vdW-DF-C09 run on L10 FePd, NM calculation finished: density of states within about 0.4 eV of the Fermi level = 2.177 states/eV per atom